Ga-on-Si substitutional defect near the amorphous SiO2/amorphous InGaZnO4 heterointerface, 1.9 Å from interface 1 in a-SiO2, coordinated by 4 O
functional: HISS
remark: one site in one model; shallow levels aren't counted
stable charge with the Fermi level at the VBM of amorphous InGaZnO4: 0.00 e
stable charge with the Fermi level at the CBM of amorphous InGaZnO4: -1 e